Simulation summary

Calculations on Ti₄C [I4₁/amd] with PET-OMat-S (machine-learned potential) yield an energy of formation of -0.28 eV/atom.